We ran HSE06-D3(BJ)//r²SCAN+rVV10 on the reaction Zn-O-H* + SiCl4 → Zn-O-SiCl3* + HCl (next cycle's ligand exchange; following O-H* + ZnMe2 → O-ZnMe* + CH4 and then O-ZnMe* + H2O → O-Zn(OH)* + CH4; the grafted Zn is bonded to one O and one OH of the surface) on α-cristobalite SiO₂(101) surface with 4.9 single silanol groups/nm² (1.63 nm² cell) (remark: r2SCAN+rVV10 missed its lab check on barriers; a higher saddle may lie on the way; other bonds change too) and found that its activation energy (from an intermediate) is 1.28 eV, its energy of the activated complex with the isolated reactants taken as zero is -0.21 eV and its reverse energy barrier starting from an intermediate is 1.36 eV.